DFT results

## α-cristobalite SiO2(101) with 4.9 single silanols per nm², reaction Sn-O-H* + SiMe3(NMe2) → Sn-O-SiMe3* + HNMe2 (next cycle's ligand exchange; following O-H* + SnCl4 → O-SnCl3* + HCl and then O-SnCl3* + H2O → O-SnCl2(OH)* + HCl and then O-SnCl2(OH)* + H2O → O-SnCl(OH)2* + HCl and then O-SnCl(OH)2* + H2O → O-Sn(OH)3* + HCl; the grafted Sn is bonded to one O and one OH of the surface), 1.63 nm² cell
r2SCAN+rVV10 results
remark: the reference surface relaxed to a lower form; the saddle covers only a later part of the step; the starting fragment isn't quite the equation's; so low a frequency is only rough
lower bound on the transition state's imaginary frequency: 89 cm-1

## hydrogen-covered germanium (110) surface, reaction Si2H6(g) + H* → Si2H5* + H2(g) (exchange with a surface group; the molecule's Si atom gives one of its own H atoms to the leaving group, and takes the surface's) at a surface Ge atom, 1.36 nm² surface cell
r2SCAN+rVV10 results
lower bound on the transition state's imaginary frequency: 779 cm-1